First-principles data

According to r²SCAN+rVV10, the etch step (*O)2SiF2 + Cl2(g) → (*O)SiClF2 + *OCl (Cl2 breaking the Si-O back bond; once the site has reacted with 1 HF) on amorphous SiO2 with 4.1 F/nm² (at a site where one Si atom starts bonded to F at 1.56, F at 1.57, O at 1.60, O at 1.60 Å, 1.45 nm² cell) (remark: one patch of a glass that a learned potential made; one site of one small amorphous model; the surface is metastable, as it has a lower form) has a length of the new Si-Cl bond in the product of 2.00 Å and a length of the new O-Cl bond in the product of 1.70 Å.
At the r²SCAN+rVV10 level, the etch step Cl(g) → Cl (on its neighbour Si), with none of the surface's bonds parted (the first reaction of Cl• near the Si-Si back bond of (*O)(*Si)(*SiCl)SiCl; O inserted in one of its back bonds) on Si(100)-(2×1) surface with every surface dimer terminated by one Cl per atom (1.18 nm² cell) (remark: a structure isn't fully relaxed; its electronic state is in doubt) shows a length of the new Si-Cl bond in the product of 2.22 Å.